First-principles data

Formula	Symmetry	System	Theory	Remark	Result
added boron atom in amorphous TiSi	-	in one cell, at the highest saddle of the easiest endless path, with nearby atoms Si 1.93, Si 2.01, Ti 2.27, Ti 2.38, Ti 2.42, Ti 2.58, Ti 2.85 Å away	DFT-r2SCAN	a learned potential made the glass	QTAIM charge on B -1.84 e; rough estimate of the partial volume of boron 6.4 Å^3; largest displacement of any host atom (here Si) 0.94 Å
hexagonal BN	-	H<sub>i</sub>–V<sub>B</sub> center, -2 charge state, lattice parameters fixed at experimental values	DFT-r2SCAN	-	Bader atomic charge at a single B site (distance to defect centre: 2.7 Å) 2.21 e; Bader atomic charge at a single N site (distance to defect centre: 2.7 Å) -2.22 e; Bader atomic charge at a single B site (distance to defect centre: 2.8 Å) 2.22 e; Bader atomic charge at a single N site (distance to defect centre: 2.8 Å) -2.22 e; Bader atomic charge at a single N site (distance to defect centre: 3.0 Å) -2.20 e; Bader atomic charge at a single B site (distance to defect centre: 3.0 Å) 2.24 e
Ti2N	P42/mnm	B trapped at a vacancy of N, B next to 6 Ti	DFT-r2SCAN	-	net Bader charge of boron -2.33 e; V<sub>Bader</sub>(B) 16.3 Å^3
4H-SiC	P63mc	B on C's site next to Ga on Si's site, 4H polytype, charge 0, on the C site with 4 Si at 1.89 Å and the Si site with 4 C at 1.89 to 1.90 Å, atom: B with 3 Si at 1.92 Å and 1 Ga at 2.30 Å, part of the defect	DFT-r2SCAN	-	ground-state Bader charge of B -1.99 e